Relaxed structures from a DFT study of a Si vacancy near the interface of SiO2 on the polar faces of 4H-SiC (model 4)

They can include metastable forms and reference structures, such as a clean host or a free molecule. Learned potentials proposed many of the starting structures, and made any amorphous part.

A periodic cell (C92H8O62Si117, charge -2, net moment 2 μB), relaxed in r2SCAN:
279
Lattice="11.0972 0 0 -0.4268 11.089 0 -0.2095 -0.4619 25.8273" pbc="T T T"
C 8.906 4.143 0.642
C 9.714 1.163 0.697
C 6.698 1.92 0.684
C 10.366 9.283 0.674
C 7.226 9.98 0.686
C 1.556 0.262 0.822
C 3.73 2.519 0.845
C 0.761 3.326 0.751
C 5.939 4.711 0.825
C 2.962 5.5 0.809
C 0.015 6.321 0.774
C 8.111 7.069 0.791
C 5.111 7.707 0.794
C 4.151 10.635 0.752
O 2.355 8.248 0.908
Si 6.326 0.132 1.268
Si 8.448 2.384 1.3
Si 9.844 7.582 1.347
Si 9.05 10.496 1.298
Si 3.282 0.766 1.409
Si 0.318 1.541 1.382
Si 2.468 3.789 1.383
Si 10.621 4.59 1.35
Si 7.654 5.332 1.369
Si 4.66 5.995 1.365
Si 1.73 6.772 1.363
Si 6.802 8.261 1.366
Si 3.807 8.904 1.375
Si 5.423 3.038 1.515
C 0.247 10.241 1.579
C 0.691 9.818 3.056
C 6.331 0.134 3.2
C 8.452 2.365 3.215
C 10.59 4.579 3.245
C 1.645 6.776 3.239
C 9.762 7.543 3.243
C 3.784 8.986 3.246
C 8.869 10.483 3.21
C 3.328 0.845 3.285
C 0.332 1.632 3.26
C 5.459 3.063 3.349
C 2.479 3.813 3.276
C 7.618 5.309 3.26
C 4.644 6.019 3.264
C 6.764 8.266 3.256
Si 2.025 8.546 3.767
Si 10.158 9.282 3.849
Si 7.182 9.996 3.849
Si 1.594 0.378 3.861
Si 9.729 1.114 3.852
Si 6.764 1.838 3.882
Si 3.742 2.57 3.916
Si 0.764 3.339 3.879
Si 8.892 4.075 3.872
Si 5.914 4.805 3.904
Si 2.92 5.546 3.876
Si -0.066 6.305 3.865
Si 8.054 7.042 3.87
Si 5.057 7.759 3.877
Si 4.202 10.714 3.864
C 2.039 8.531 5.703
C 10.167 9.258 5.747
C 1.621 0.374 5.755
C 9.73 1.117 5.755
C 6.763 1.845 5.772
C 3.758 2.584 5.788
C 0.768 3.334 5.767
C 8.889 4.067 5.763
C 5.91 4.806 5.779
C 2.914 5.551 5.758
C -0.074 6.294 5.754
C 8.038 7.031 5.76
C 5.049 7.769 5.761
C 7.178 9.992 5.753
C 4.202 10.722 5.757
Si 11.014 -0.111 6.389
Si 8.036 0.617 6.406
Si 5.052 1.353 6.402
Si 2.046 2.1 6.398
Si 10.164 2.835 6.402
Si 7.189 3.572 6.407
Si 4.193 4.317 6.394
Si 1.203 5.058 6.385
Si 9.317 5.795 6.389
Si 6.326 6.536 6.393
Si 3.327 7.29 6.364
Si 0.35 8.027 6.375
Si 8.461 8.762 6.383
Si 5.478 9.494 6.397
Si 2.483 10.235 6.375
C 11.02 -0.107 8.284
C 8.036 0.618 8.304
C 5.056 1.355 8.296
C 2.053 2.106 8.287
C 10.166 2.831 8.306
C 7.19 3.573 8.304
C 4.196 4.312 8.275
C 1.205 5.053 8.269
C 9.314 5.79 8.28
C 6.318 6.531 8.277
C 3.333 7.279 8.263
C 0.351 8.02 8.276
C 8.46 8.757 8.28
C 5.48 9.494 8.297
C 2.49 10.234 8.275
Si 1.638 0.38 8.906
Si 9.736 1.104 8.944
Si 6.76 1.85 8.938
Si 3.769 2.588 8.898
Si 0.775 3.34 8.923
Si 8.899 4.07 8.936
Si 5.898 4.803 8.909
Si 2.913 5.545 8.888
Si -0.069 6.283 8.894
Si 8.023 7.024 8.889
Si 5.04 7.768 8.909
Si 2.063 8.51 8.909
Si 10.168 9.26 8.906
Si 7.188 9.985 8.934
Si 4.194 10.72 8.931
C 1.645 0.386 10.781
C 9.733 1.099 10.848
C 6.765 1.853 10.835
C 3.774 2.583 10.77
C 0.775 3.344 10.818
C 8.905 4.072 10.837
C 5.891 4.793 10.793
C 2.914 5.529 10.759
C -0.063 6.279 10.767
C 8.018 7.018 10.754
C 5.043 7.764 10.793
C 2.071 8.504 10.787
C 10.176 9.262 10.785
C 7.192 9.986 10.834
C 4.198 10.72 10.825
Si 9.743 7.517 11.331
Si 3.351 0.882 11.436
Si 0.355 1.608 11.424
Si 5.454 3.066 11.444
Si 2.507 3.797 11.419
Si 7.594 5.295 11.415
Si 4.605 6.037 11.397
Si 1.649 6.771 11.404
Si 6.755 8.256 11.425
Si 0.803 9.745 11.418
Si 6.334 0.125 11.473
Si 8.47 2.353 11.49
Si 10.61 4.591 11.501
Si 3.765 8.988 11.488
Si 8.898 10.45 11.522
C 9.727 7.506 13.136
C 0.342 1.612 13.282
C 2.62 3.669 13.319
C 7.553 5.277 13.298
C 4.586 6.038 13.269
C 1.678 6.702 13.252
C 6.774 8.245 13.315
C 0.839 9.791 13.271
C 6.344 0.138 13.372
C 3.393 1.029 13.353
C 8.454 2.366 13.414
C 5.303 3.018 13.366
C 3.79 9.002 13.384
C 10.628 4.603 13.49
C 8.898 10.424 13.528
C 3.764 2.575 13.785
Si 8.086 7.019 13.818
Si 1.662 0.411 13.889
Si 5.798 4.785 13.891
Si 2.91 5.469 13.885
Si 5.07 7.734 13.91
Si 4.188 10.743 13.946
Si 9.767 1.105 13.998
Si 6.727 1.863 14.001
Si 0.84 3.294 13.961
Si 8.853 4.118 14.018
Si -0.033 6.489 13.973
Si 10.32 9.085 13.986
Si 7.129 9.945 14.04
Si 1.907 8.424 14.135
H 3.747 2.59 14.878
C 0.198 7.959 15.202
O 8.361 6.974 15.443
O 1.504 0.489 15.545
O 5.631 4.903 15.525
O 2.796 5.37 15.523
O 5.338 7.514 15.538
O 10.039 1.208 15.64
O 6.935 1.9 15.638
O 0.845 3.048 15.616
O 4.249 10.678 15.6
O 8.592 4.352 15.653
O 6.769 9.874 15.678
Si 0.448 1.561 16.176
H 0.27 8.032 16.277
Si 8.412 5.745 16.496
Si 5.569 6.217 16.495
Si 5.445 10.209 16.587
Si 2.868 5.459 17.122
Si 6.745 1.823 17.232
O 6.995 6.017 17.307
O 9.711 5.737 17.458
O 4.26 6.263 17.468
O 6.227 0.346 17.582
O 5.577 2.876 17.587
O 1.394 6 17.57
O 4.896 9.174 17.733
O 0.535 1.492 17.773
O 3.209 4.078 17.912
O 8.049 1.96 18.21
Si -0.072 6.199 18.257
Si 4.499 3.421 18.649
O -0.339 7.774 18.553
O 10.526 10.368 19.127
Si 0.266 0.857 19.226
Si 4.706 9.546 19.306
O 3.818 2.232 19.465
O 4.109 -0.311 19.598
Si 0.034 8.946 19.595
O 5.406 4.32 19.676
O -0.049 5.326 19.652
O 1.644 9.011 19.687
Si 8.502 1.908 19.782
O 10.124 1.707 19.863
O 6.156 9.759 19.955
O 1.656 0.885 20.072
O 4.095 8.27 20.102
Si 3.276 0.932 20.206
O 2.213 6.468 20.229
O 7.944 3.338 20.359
Si 2.586 8.015 20.552
O 7.89 0.719 20.722
Si 6.476 3.883 20.83
Si 1.021 5.53 20.83
O -0.427 8.472 21.075
Si 7.1 10.281 21.138
O 8.425 9.386 21.237
O 1.715 4.205 21.451
O 5.825 2.596 21.553
O 8.628 6.762 21.684
O 3.644 1.116 21.787
O 6.623 5.126 21.846
Si 9.31 8.219 21.907
O 2.285 8.251 22.133
O 0.441 6.294 22.155
Si 4.58 2.229 22.489
O 6.407 9.998 22.584
Si 7.577 6.084 22.729
O 3.803 3.593 22.852
Si 2.438 4.41 22.911
Si 1.554 7.121 23.044
O 2.706 5.979 23.296
O 6.715 7.338 23.368
O 9.456 8.268 23.531
O 8.338 5.143 23.847
Si 6.24 8.87 23.763
O 5.19 1.667 23.873
O 7.677 2.553 24.052
O 10.176 3.169 24.108
O 1.501 3.939 24.109
O 4.63 8.83 24.071
O -0.127 10.15 24.114
O 1.186 1.426 24.242
O 2.457 10.48 24.194
O 0.79 7.713 24.326
Si 8.716 3.705 24.582
Si -0.524 8.682 24.661
Si 3.98 10.22 24.717
Si 1.469 -0.074 24.802
Si 0.538 2.821 24.751
Si 6.291 2.313 24.873
O 7.085 9.438 25.033
O 5.767 3.87 25.223
H 9.491 0.723 25.427
H 2.754 5.062 25.546
H -0.208 5.839 25.505
H 7.87 6.605 25.526
H 4.852 7.218 25.529
H 3.58 2.1 25.579

A periodic cell (C92H8O62Si117, charge -3, net moment 1 μB), relaxed in r2SCAN:
279
Lattice="11.0972 0 0 -0.4268 11.089 0 -0.2095 -0.4619 25.8273" pbc="T T T"
C 9.707 1.161 0.707
C 6.709 1.912 0.701
C 8.9 4.155 0.663
C 10.342 9.288 0.662
C 7.219 9.984 0.72
C 1.556 0.265 0.808
C 3.72 2.524 0.844
C 0.744 3.33 0.752
C 5.932 4.691 0.821
C 2.946 5.495 0.817
C 0.03 6.339 0.823
C 8.088 7.075 0.808
C 5.083 7.678 0.758
C 4.183 10.674 0.766
Si 3.557 8.758 1.156
Si 6.305 0.124 1.273
Si 8.445 2.388 1.31
Si 4.647 5.976 1.346
Si 9.034 10.494 1.311
Si 3.302 0.761 1.393
Si 0.316 1.539 1.379
Si 2.457 3.796 1.375
Si 10.625 4.611 1.365
Si 7.637 5.333 1.374
Si 1.794 6.871 1.422
Si 9.835 7.58 1.354
Si 6.754 8.262 1.368
Si 5.415 3.026 1.512
C 0.25 10.232 1.562
C 0.685 9.802 3.049
C 6.32 0.127 3.208
C 8.443 2.361 3.225
C 3.74 8.966 3.195
C 8.862 10.479 3.221
C 3.317 0.84 3.279
C 0.324 1.624 3.261
C 5.449 3.056 3.35
C 2.469 3.805 3.276
C 10.578 4.572 3.26
C 7.603 5.305 3.267
C 4.629 6.008 3.255
C 1.63 6.756 3.305
C 9.748 7.539 3.255
C 6.741 8.263 3.258
Si 1.59 0.367 3.849
Si 5.015 7.765 3.838
Si 2.026 8.529 3.765
Si 10.153 9.275 3.848
Si 7.167 9.99 3.845
Si 4.179 10.679 3.823
Si 9.722 1.109 3.853
Si 6.75 1.828 3.88
Si 3.73 2.559 3.908
Si 0.756 3.333 3.877
Si 8.88 4.071 3.874
Si 5.897 4.801 3.898
Si 2.908 5.535 3.881
Si -0.076 6.297 3.877
Si 8.034 7.042 3.867
C 5.033 7.764 5.748
C 2.027 8.528 5.718
C 4.19 10.711 5.744
C 1.614 0.367 5.754
C 9.723 1.113 5.76
C 6.754 1.84 5.775
C 3.75 2.577 5.789
C 0.761 3.329 5.771
C 8.879 4.064 5.77
C 5.899 4.801 5.781
C 2.91 5.541 5.77
C -0.089 6.289 5.771
C 8.026 7.028 5.763
C 10.16 9.254 5.753
C 7.17 9.986 5.755
Si 8.027 0.611 6.402
Si 5.041 1.34 6.39
Si 2.039 2.093 6.393
Si 10.156 2.831 6.401
Si 7.178 3.567 6.404
Si 4.186 4.309 6.394
Si 1.196 5.054 6.385
Si 9.305 5.792 6.391
Si 6.31 6.536 6.383
Si 3.317 7.287 6.359
Si 0.343 8.023 6.377
Si 8.452 8.758 6.38
Si 5.464 9.487 6.383
Si 2.477 10.228 6.371
Si 10.582 10.973 6.386
C 11.016 -0.11 8.287
C 8.031 0.615 8.306
C 5.051 1.349 8.295
C 2.049 2.102 8.289
C 10.161 2.829 8.31
C 7.184 3.569 8.307
C 4.192 4.307 8.28
C 1.201 5.049 8.274
C 9.306 5.787 8.287
C 6.311 6.529 8.277
C 3.329 7.275 8.267
C 0.345 8.017 8.284
C 8.455 8.754 8.283
C 5.473 9.49 8.294
C 2.486 10.232 8.28
Si 1.635 0.376 8.904
Si 9.732 1.101 8.941
Si 6.755 1.846 8.934
Si 3.766 2.583 8.895
Si 0.772 3.337 8.921
Si 8.894 4.067 8.935
Si 5.893 4.801 8.906
Si 2.91 5.541 8.887
Si -0.074 6.28 8.894
Si 8.016 7.022 8.886
Si 5.034 7.765 8.905
Si 2.059 8.506 8.907
Si 10.164 9.257 8.904
Si 7.182 9.982 8.929
Si 4.191 10.715 8.927
C 1.644 0.384 10.784
C 9.732 1.097 10.85
C 6.763 1.851 10.838
C 3.773 2.58 10.771
C 0.775 3.342 10.82
C 8.904 4.07 10.841
C 5.891 4.792 10.795
C 2.914 5.527 10.763
C -0.063 6.277 10.77
C 8.015 7.017 10.756
C 5.042 7.763 10.796
C 2.071 8.501 10.791
C 10.174 9.261 10.787
C 7.19 9.985 10.834
C 4.198 10.718 10.828
Si 9.743 7.516 11.329
Si 3.353 0.88 11.436
Si 0.354 1.606 11.422
Si 5.453 3.066 11.442
Si 2.507 3.795 11.419
Si 7.595 5.294 11.415
Si 4.605 6.037 11.397
Si 1.649 6.769 11.406
Si 6.754 8.256 11.424
Si 0.802 9.742 11.416
Si 6.334 0.124 11.474
Si 8.47 2.351 11.489
Si 10.611 4.589 11.5
Si 3.765 8.988 11.489
Si 8.897 10.45 11.519
C 9.731 7.506 13.135
C 0.345 1.611 13.283
C 2.623 3.669 13.322
C 7.559 5.277 13.301
C 4.591 6.039 13.272
C 1.682 6.702 13.258
C 6.778 8.248 13.316
C 0.841 9.788 13.27
C 6.348 0.14 13.377
C 3.398 1.028 13.356
C 8.458 2.367 13.418
C 5.305 3.021 13.366
C 3.793 9.003 13.389
C 10.633 4.603 13.492
C 8.901 10.425 13.53
C 3.767 2.575 13.787
Si 8.09 7.022 13.816
Si 1.666 0.408 13.882
Si 5.805 4.787 13.891
Si 2.918 5.469 13.887
Si 5.075 7.736 13.911
Si 9.771 1.105 13.999
Si 6.728 1.868 13.998
Si 0.844 3.292 13.961
Si 8.86 4.121 14.021
Si -0.03 6.49 13.973
Si 10.321 9.085 13.984
Si 7.134 9.948 14.043
Si 4.194 10.743 13.956
Si 1.909 8.424 14.139
H 3.75 2.591 14.88
C 0.195 7.961 15.204
O 8.367 6.984 15.441
O 1.514 0.48 15.537
O 5.654 4.91 15.527
O 2.826 5.367 15.527
O 5.355 7.519 15.539
O 10.047 1.203 15.642
O 6.928 1.928 15.635
O 0.853 3.041 15.617
O 4.264 10.678 15.612
O 8.617 4.364 15.659
O 6.782 9.88 15.686
Si 0.461 1.55 16.172
H 0.266 8.034 16.279
Si 8.439 5.761 16.499
Si 5.596 6.225 16.495
Si 5.465 10.222 16.603
Si 2.892 5.488 17.125
Si 6.745 1.859 17.23
O 7.021 6.025 17.311
O 9.744 5.773 17.455
O 1.426 6.07 17.544
O 4.292 6.277 17.471
O 6.258 0.37 17.581
O 5.566 2.897 17.588
O 0.57 1.461 17.765
O 4.932 9.188 17.76
O 3.21 4.116 17.939
O 8.056 2.035 18.19
Si -0.032 6.215 18.261
O -0.32 7.773 18.625
Si 4.502 3.446 18.666
Si 0.284 0.878 19.236
O -0.552 10.383 19.185
Si 4.67 9.583 19.322
O 4.035 -0.291 19.492
O 3.821 2.257 19.472
O 0.048 5.262 19.596
O 5.414 4.327 19.698
Si 0.038 8.954 19.67
O 10.159 1.788 19.82
Si 8.536 1.98 19.756
O 1.645 9.013 19.778
O 6.07 9.89 20.025
O 1.657 0.934 20.099
Si 3.278 0.947 20.194
O 2.276 6.46 20.223
O 4.088 8.321 20.162
O 7.954 3.386 20.366
Si 2.59 8.004 20.627
O 7.982 0.754 20.668
Si 1.109 5.466 20.789
Si 6.479 3.902 20.865
O 8.397 9.31 21.027
O -0.422 8.486 21.15
Si 7.162 10.335 21.099
O 1.828 4.15 21.408
O 5.861 2.596 21.584
O 8.628 6.766 21.73
O 3.716 1.063 21.755
O 6.596 5.165 21.863
Si 9.263 8.252 21.895
O 0.467 6.197 22.083
O 2.26 8.182 22.212
Si 4.635 2.145 22.523
O 6.675 10.142 22.622
Si 7.527 6.142 22.76
O 3.837 3.494 22.91
Si 2.479 4.331 22.912
Si 1.504 7.017 23.076
O 2.694 5.904 23.308
O 6.673 7.438 23.337
O 9.324 8.437 23.511
Si 6.315 9.017 23.754
O 5.264 1.531 23.879
O 8.249 5.195 23.895
O 4.724 9.211 23.896
O 7.684 2.569 24.067
O 10.15 3.302 24.107
O 1.521 3.847 24.08
O 0.045 10.013 24.063
O 2.967 -0.275 24.175
O 0.941 1.384 24.215
O 0.527 7.475 24.261
Si 8.677 3.756 24.61
Si 10.519 8.646 24.64
Si 1.465 -0.044 24.783
Si 0.475 2.832 24.753
Si 6.304 2.272 24.888
Si 3.546 9.737 24.883
O 7.117 9.473 25.076
O 5.751 3.826 25.218
O 2.705 8.425 25.337
H 9.478 0.72 25.437
H 7.848 6.61 25.544
H 4.901 7.132 25.492
H 3.579 2.086 25.578
H 2.71 5.095 25.556
H -0.172 5.866 25.557

A periodic cell (C92H8O62Si117, charge -1, net moment 1 μB), relaxed in r2SCAN:
279
Lattice="11.0972 0 0 -0.4268 11.089 0 -0.2095 -0.4619 25.8273" pbc="T T T"
C 9.713 1.144 0.735
C 6.708 1.91 0.695
C 0.748 3.339 0.745
C 8.901 4.153 0.658
C 5.074 7.674 0.749
C 10.375 9.322 0.716
C 7.181 9.969 0.686
C 1.536 0.235 0.831
C 3.717 2.524 0.838
C 5.933 4.691 0.814
C 2.943 5.497 0.812
C 0.028 6.345 0.817
C 8.091 7.081 0.801
C 4.171 10.673 0.764
Si 3.553 8.757 1.152
Si 6.286 0.133 1.269
Si 8.437 2.393 1.31
Si 4.646 5.973 1.341
Si 8.915 10.484 1.29
Si 3.31 0.768 1.399
Si 0.318 1.609 1.373
Si 2.466 3.804 1.374
Si 10.616 4.618 1.365
Si 7.637 5.332 1.37
Si 1.793 6.868 1.418
Si 9.831 7.573 1.369
Si 6.738 8.246 1.359
Si 5.417 3.029 1.507
C 0.493 10.027 1.482
C 0.705 9.79 3.034
C 6.321 0.127 3.2
C 8.441 2.362 3.223
C 4.629 6.009 3.25
C 6.739 8.264 3.248
C 3.736 8.967 3.191
C 8.867 10.48 3.201
C 3.322 0.844 3.278
C 0.324 1.622 3.254
C 5.45 3.058 3.346
C 2.468 3.806 3.273
C 10.577 4.571 3.256
C 7.602 5.305 3.263
C 1.627 6.757 3.301
C 9.745 7.532 3.258
Si 1.603 0.372 3.84
Si 5.014 7.763 3.835
Si 2.037 8.516 3.779
Si 10.151 9.264 3.83
Si 7.163 9.989 3.84
Si 4.181 10.679 3.824
Si 9.717 1.117 3.851
Si 6.748 1.829 3.88
Si 3.735 2.564 3.908
Si 0.757 3.337 3.877
Si 8.878 4.073 3.874
Si 5.898 4.802 3.897
Si 2.91 5.535 3.879
Si -0.076 6.292 3.88
Si 8.027 7.038 3.867
C 1.613 0.365 5.741
C 5.034 7.764 5.744
C 2.027 8.528 5.714
C 10.163 9.257 5.734
C 7.172 9.987 5.746
C 4.192 10.711 5.74
C 9.722 1.113 5.752
C 6.753 1.84 5.774
C 3.752 2.577 5.786
C 0.76 3.328 5.766
C 8.878 4.064 5.768
C 5.9 4.802 5.779
C 2.911 5.54 5.766
C -0.091 6.287 5.769
C 8.024 7.028 5.761
Si 11.008 -0.114 6.376
Si 8.026 0.612 6.398
Si 5.042 1.339 6.39
Si 2.04 2.095 6.384
Si 10.155 2.833 6.398
Si 7.177 3.567 6.404
Si 4.189 4.309 6.39
Si 1.196 5.054 6.38
Si 9.302 5.791 6.389
Si 6.309 6.536 6.384
Si 3.321 7.284 6.354
Si 0.341 8.022 6.369
Si 8.451 8.758 6.37
Si 5.465 9.486 6.38
Si 2.48 10.23 6.364
C 11.015 -0.109 8.277
C 8.031 0.615 8.303
C 5.05 1.345 8.298
C 2.049 2.106 8.278
C 10.16 2.829 8.307
C 7.184 3.568 8.308
C 4.196 4.304 8.275
C 1.2 5.051 8.269
C 9.302 5.787 8.285
C 6.308 6.531 8.283
C 3.33 7.275 8.261
C 0.342 8.018 8.275
C 8.453 8.754 8.274
C 5.475 9.49 8.294
C 2.487 10.235 8.271
Si 1.635 0.384 8.886
Si 9.731 1.102 8.934
Si 6.755 1.845 8.934
Si 3.766 2.583 8.89
Si 0.771 3.338 8.914
Si 8.892 4.066 8.934
Si 5.894 4.799 8.906
Si 2.913 5.537 8.872
Si -0.08 6.279 8.881
Si 8.016 7.023 8.886
Si 5.033 7.769 8.906
Si 2.059 8.508 8.883
Si 10.159 9.258 8.888
Si 7.183 9.983 8.926
Si 4.191 10.712 8.925
C 2.921 5.521 10.747
C 1.645 0.397 10.764
C 9.73 1.098 10.848
C 6.761 1.849 10.84
C 3.774 2.58 10.769
C 0.775 3.345 10.816
C 8.903 4.071 10.845
C 5.893 4.793 10.797
C -0.07 6.277 10.762
C 8.016 7.02 10.763
C 5.036 7.77 10.812
C 2.064 8.501 10.77
C 10.166 9.261 10.774
C 7.189 9.985 10.838
C 4.195 10.709 10.843
Si 9.742 7.518 11.33
Si 3.352 0.883 11.432
Si 0.351 1.611 11.412
Si 5.453 3.065 11.443
Si 2.508 3.794 11.413
Si 7.594 5.295 11.42
Si 4.607 6.033 11.396
Si 1.65 6.755 11.354
Si 6.756 8.257 11.43
Si 0.793 9.759 11.357
Si 6.334 0.124 11.478
Si 8.468 2.351 11.49
Si 10.61 4.588 11.493
Si 3.743 8.982 11.479
Si 8.896 10.452 11.511
C 1.689 6.701 13.201
C 9.741 7.514 13.151
C 0.837 9.804 13.203
C 0.342 1.616 13.273
C 2.623 3.674 13.32
C 7.561 5.281 13.311
C 4.591 6.035 13.273
C 6.769 8.249 13.327
C 6.339 0.126 13.383
C 3.393 1.033 13.357
C 8.457 2.366 13.419
C 5.304 3.018 13.367
C 10.643 4.611 13.509
C 3.727 8.983 13.466
C 8.91 10.421 13.547
C 3.767 2.581 13.789
Si 8.091 7.022 13.832
Si 1.659 0.422 13.868
Si 5.805 4.78 13.902
Si 2.923 5.467 13.882
Si -0.006 6.483 13.941
Si 5.079 7.713 13.937
Si 1.894 8.431 13.935
Si 10.34 9.11 13.944
Si 9.771 1.113 14.007
Si 6.725 1.865 14.007
Si 0.853 3.288 13.969
Si 8.858 4.12 14.034
Si 4.182 10.761 13.986
Si 7.13 9.944 14.063
H 3.749 2.596 14.882
C 0.373 8.018 15.16
O 8.43 6.988 15.448
O 1.491 0.441 15.517
O 5.639 4.899 15.534
O 2.797 5.437 15.519
O 10.049 1.213 15.643
O 6.928 1.917 15.636
O 0.882 3.017 15.616
O 5.359 7.504 15.554
O 4.254 10.68 15.634
O 8.617 4.364 15.666
O 6.768 9.87 15.696
Si 0.467 1.533 16.18
H 0.371 8.07 16.243
Si 8.454 5.759 16.512
Si 5.594 6.208 16.514
Si 5.46 10.221 16.629
Si 2.884 5.485 17.131
Si 6.749 1.856 17.237
O 7.03 6.026 17.304
O 9.765 5.774 17.454
O 4.287 6.27 17.48
O 6.269 0.367 17.593
O 5.557 2.885 17.581
O 1.426 6.068 17.564
O 0.583 1.434 17.766
O 4.909 9.187 17.771
O 3.208 4.096 17.902
O 8.062 2.044 18.185
Si -0.029 6.219 18.29
O -0.313 7.783 18.627
Si 4.493 3.436 18.658
Si 0.28 0.874 19.247
O -0.567 10.382 19.203
Si 4.667 9.582 19.342
O 4.045 -0.283 19.514
O 3.802 2.261 19.474
O 0.036 5.274 19.626
O 5.406 4.324 19.683
Si 0.033 8.958 19.687
O 10.159 1.797 19.814
Si 8.537 1.989 19.753
O 1.639 9.03 19.804
O 6.086 9.874 20.01
O 1.649 0.929 20.111
Si 3.27 0.952 20.205
O 4.081 8.33 20.193
O 2.257 6.479 20.253
O 7.95 3.393 20.359
O 7.977 0.761 20.661
Si 2.581 8.021 20.656
Si 1.098 5.478 20.82
Si 6.472 3.904 20.852
O 8.405 9.328 21.057
Si 7.161 10.342 21.092
O -0.426 8.472 21.163
O 1.831 4.164 21.426
O 5.86 2.596 21.576
O 8.616 6.77 21.737
O 3.697 1.08 21.768
O 6.581 5.165 21.854
Si 9.256 8.249 21.906
O 0.458 6.197 22.125
O 2.245 8.196 22.243
Si 4.634 2.158 22.518
O 6.646 10.149 22.61
Si 7.507 6.141 22.751
O 3.857 3.517 22.916
Si 2.496 4.346 22.92
Si 1.499 7.024 23.102
O 2.693 5.917 23.34
O 6.655 7.439 23.333
O 9.312 8.423 23.534
Si 6.29 9.016 23.727
O 5.259 1.533 23.876
O 8.227 5.199 23.897
O 4.701 9.209 23.889
O 7.693 2.56 24.069
O 10.154 3.33 24.105
O 1.547 3.839 24.091
O 0.017 10.028 24.059
O 2.948 -0.267 24.196
O 0.913 1.383 24.237
O 0.522 7.489 24.295
Si 8.67 3.764 24.599
Si 10.514 8.657 24.635
Si 0.474 2.849 24.737
Si 1.446 -0.043 24.777
Si 6.304 2.271 24.875
Si 3.534 9.735 24.878
O 7.092 9.48 25.055
O 5.754 3.825 25.215
O 2.696 8.427 25.343
H 9.51 0.687 25.463
H 7.857 6.609 25.537
H 4.89 7.127 25.483
H 3.578 2.085 25.572
H 2.712 5.097 25.551
H -0.179 5.869 25.551
